Calculated properties

At the r2SCAN level, the (170) surface of Ta3Re2B2 (space group Cmmm) shows a work function of 4.74 eV.
According to r2SCAN, the (01-12) surface of 1T-LiTiS2 (space group P-3m1) has a work function of 4.05 eV.
At the r2SCAN level, the (0001) surface of ThMg2Bi2 (space group P-3m1) shows a work function of 3.31 eV.
According to r2SCAN, the (110) surface of PaOs3B (space group Pm-3m) has a work function of 4.46 eV.
At the r2SCAN level, the (110) face of VW₃ (space group Fm-3m) shows a work function of 4.80 eV.
At the r2SCAN level, the (011) face of MnP-type CoAs shows a work function of 4.97 eV.
At the r2SCAN+rVV10 level, the (101) face of Mg₆GeSb (space group P4/nmm) shows a work function of 3.41 eV.
According to r2SCAN, the (21-30) face of Li₂Ti₃Sb₃ (space group P6₃/mcm) has a work function of 4.70 eV.
At the r2SCAN+rVV10 level, the (0001) surface of HgSb2 (space group P-3m1) shows a work function of 4.20 eV.
According to r2SCAN, the (20-1) face of TaSb₂ (space group C2/m) has a work function of 4.83 eV.
At the r2SCAN level, the (100) surface of ZrRuOsSi (space group P4/nmm) shows a work function of 4.12 eV.
At the r2SCAN level, the (012) face of CaSc₃O₅ (space group Cmcm) shows a work function of 3.68 eV.
At the r2SCAN level, the (151) face of Sc₂NbB₅ (space group Cmcm) shows a work function of 3.91 eV.
According to r2SCAN+rVV10, the (012) face of CoIrSe₃ (space group P2₁/c) (non-spin-polarized) has a work function of 5.12 eV.
According to r2SCAN, the (010) face of ScNi₂B₂C (space group Cmcm) (non-spin-polarized) has a work function of 5.37 eV.
According to r2SCAN, the (215) face of Ga₂Ge₂Se (space group I4₁/amd) has a work function of 4.80 eV.